Formula  System  Theory  Remark  TS enthalpy at 298 K relative to separated reactants (singlet pathway, step 2 of 2) [kJ mol⁻¹]
gas-phase ligand exchange Rh(hfac)(CO)2 + AlH3 → RhH(CO)2 + AlH2(hfac)  hfac: hexafluoroacetylacetonate  PBE0-D3(BJ)//ωB97X-D3(BJ)  not checked against measurements  -122.1